Computed values

zincblende ZnS, H(i), charge +1, C3v symmetry | RPBE at r2SCAN's lattice | d(H–S) at the defect (64-atom host supercell, 1 k-point) 1.349 Å